DFT results

revPBE+D3(BJ) run on cubic Li2S, (111) face, 16.5 Å film finished: calculated Eg^dir = 3.804 eV
PBE0@PBE run on ordered Mg0.5Zn0.5F2 (Cmmm), (100) face, 6.7 Å film finished: calculated Eg^dir = 7.553 eV